Simulation summary

low-cristobalite SiO₂ (101) facet terminated by single silanols at 4.9/nm², surface O atom (bonded to Si, and to Al of the adsorbate; 0.3 Å below the adsorbate-free surface's top heavy atom) beside the adsorbed product of the step O-AlMe(OiPr)* + H → O-AlMe(OCMe2)* + H2 (earlier: AlMe2(OiPr) monomer binds at O-H and loses Me as CH4), surface coverage 0.61 nm⁻²
functional: HSE06 ΔSCF on r2SCAN+rVV10 geometries
remark: its lab check passed, but had no case like this; the product may have lower forms
O 1s core ionization energy (relative to the vacuum level of the surface with no adsorbate, calibrated using one experimental peak): 536.70 eV
O 1s CLS relative to the substrate component: -1.25 eV